Computed values

At the r2SCAN level, a Ru dopant on a Dy site in C-type dysprosia (lattice site of multiplicity 8 and Wyckoff letter a, bonded to 6 O, bond lengths averaging 2.28 Å) (remark: the spin is unsure) shows a number of unpaired electrons outside 4f shells in charge state +4 of 1, a number of unpaired electrons outside 4f shells in charge state +3 of 2, a number of unpaired electrons outside 4f shells in charge state +2 of 3, a number of unpaired electrons outside 4f shells in charge state +1 of 2, a number of unpaired electrons outside 4f shells in charge state 0 of 1 and a number of unpaired electrons outside 4f shells in charge state -1 of 0.0.
At the ωB97M-V//ωB97X-D3(BJ) level, gaseous NbF5(NHMe2) (name: (dimethylamine)pentafluoroniobium) (remark: not checked against measurements) shows a vertical ionisation energy (VIE) of 11.61 eV, an adiabatic ionisation potential (AIP) for forming the cation as weakly bound fragments of 9.11 eV, a vertical electron affinity (VEA) of 0.63 eV, an adiabatic EA of 1.44 eV and a vertical photodetachment energy of the anion of 2.10 eV.
At the r2SCAN level, the molecular N2 interstitial defect in amorphous InZnO (In/Zn = 1/3) (remark: a learned potential made the glass; not checked against measurements; a lower hop is often missed; one hop doesn't show how mobile it is; the sites that gave a value needn't be typical) shows a standard deviation across sites adjoining voids of the lowest barrier height ΔE‡ for one-step relocation of N2 (net charge 0) of 0.36 eV.
At the HSE06 at r2SCAN's lattice level, an Al dopant on a Si site complexed with a C-site vacancy in 4H-silicon carbide (4H polytype, charge -2, Cs symmetry, local vibrational mode: the 2nd highest of 3, mostly of atoms other than the defect's Al, in a phonon gap) (remark: its lab check passed, but had no case like this) shows a harmonic wavenumber of 676 cm^-1.
According to r2SCAN with HSE06 band edges, an O dopant on an As site in luzonite Ga3AlAs4 (ordered alloy, under the most favorable growth conditions for the defect, Δμ_O = -5.28 eV and Δμ_As = -0.9 eV relative to the elemental phases) (remark: an unsure finite-size correction; not checked against measurements) has an E_form at the VBM (q = -3) of 8.85 eV.
At the PBEsol level, Hf0.5Zr0.5O2:(Sc,H) in the polar Pca2₁ phase, 6.25% cation-site Sc and 3.12% anion-site H (fully relaxed, single Hf15Zr15Sc2O62H2 SQS) shows an average low-frequency dielectric constant at constant strain of 23.7, an ε_11^S (static, a = long axis) of 20.8, a static dielectric constant along b at fixed strain of 25.5 and a static dielectric constant along the polar c axis at fixed strain of 24.9.
At the rev-vdW-DF2 level, the band of the Hf-Cl stretch of Cl bonded to Hf (the lower in wavenumber of 2 such; one mode per cell) at the reacting site after the step N-H* + HfCl4 → N-HfCl3* + HCl on aminated monoclinic HfO2(001) with 3.8 bridging NH2 and 3.8 bridging OH per nm² (1.1 nm² per periodic cell) (remark: such values missed their lab check in r2SCAN+rVV10; the product may have lower forms; less sure, as it couples to atoms that were held) shows a harmonic wavenumber of 315 cm^-1.
At the harmonic transition-state theory on r2SCAN+rVV10//rev-vdW-DF2 level, the reaction Ti(N(CH3)2)2Cl2* → Ti(N(CH3)2)Cl2* + N(CH3)2* on Al-terminated γ-TiAl(110) precovered with 6.6 H per nm² (slab cell with a surface area of 1.37 nm²) (remark: the same calculation in rev-vdW-DF2 missed its lab check on clean surfaces' barriers; the energy of spin polarization is rev-vdW-DF2's; the layer rearranges into a lower form than its reference; counts from the reactant's rearranged layer; the slab's lower magnetic state isn't used; may be too fast, as any rise to the separated fragments isn't counted) shows a log₁₀ of the forward rate constant k_f (s⁻¹) at 200 °C of 4.3, a log₁₀ of the forward rate constant k_f (s⁻¹) at 300 °C of 6.0 and a log₁₀ of the forward rate constant k_f (s⁻¹) at 400 °C of 7.2.
According to harmonic transition-state theory on r2SCAN+rVV10//rev-vdW-DF2, the loss of one O atom from adsorbed MoO2Br2 to the Mo(321) surface, leaving MoOBr2* and O*, at a CH3 precoverage of 7.2 per nm² (slab cell with a surface area of 1.11 nm²) (remark: the same calculation in rev-vdW-DF2 missed its lab check on clean surfaces' barriers; the barrier may be too high, as the path starts above the reactants' lowest state; the layer rearranges into a higher form than its reference, and a lower one may exist; the search may have missed a lower arrangement of the layer; may be too fast, as any rise to the separated fragments isn't counted) has a log10 of the reactive sticking coefficient at 300 °C, neglecting site blocking by the layer of 0.0.
At the RPBE//rev-vdW-DF2 level, the reaction Ru(chd)(CO)3* → Ru(CO)3* + chd* on Ru(10-15) precovered with 11.8 H per nm² (1.69 nm² cell, chd: 1,3-cyclohexadiene) (remark: an adsorbed state may be short-lived; DFT didn't follow the whole path; the reactant is unbound in this method, so this means little) shows an E_TS − E_IS, with the adsorbed reactant as initial state of 0.99 eV.
According to r2SCAN-D4/SMD//B3LYP-D4 with no outer waters, the aqueous conversion of [Ce(H2PO4)2(H2O)7]²⁺ (tricapped trigonal prismatic, singlet, ligand bound by 2 phosphoryl O, protonated at phosphoryl O ×4) to [Ce(H2PO4)(H3PO4)(OH)(H2O)5]²⁺ (dodecahedral, singlet, ligand bound by 2 phosphoryl O, protonated at phosphoryl O ×5) (balanced by liquid water; ligand, in any protonation state: phosphate) (remark: not checked against measurements) has a standard Gibbs energy change at 25 °C of -2.1 kJ mol⁻¹.
At the HSE06 level, a Mn dopant on a Ga site complexed with a S dopant on a N site in gallium nitride (GaN) (minimum-energy configuration at every charge state) (remark: its two charges lie on unlike sites or axes; not checked against measurements) shows a transition level ε(0/+1) measured from the VBM of 1.24 eV, a linear pressure coefficient of ε(+1/0) − E_VBM of 12 meV/GPa and a pressure derivative of the (+1/0) level depth below the conduction-band minimum of 26 meV/GPa.